Simulation summary

Compound  Space group  Theory  Remark  Ba$_{2}$ZrTiO$_{6}$–Sr$_{2}$ZrTiO$_{6}$ mixing energy (P4/mmm endmembers as reference) [meV/atom]
ordered Ba$_{0.5}$Sr$_{0.5}$Zr$_{0.5}$Ti$_{0.5}$O$_{3}$  Pmmm, no. 47  MACE-MPA-0+D3(BJ) (machine-learned potential)  doubtful: the cell and its end members may not have kept one structure  2.574